DFT results

Ir3RhP4S4 (R3) by MACE-MPA-0 (machine-learned potential) -> formation energy -0.74 eV/atom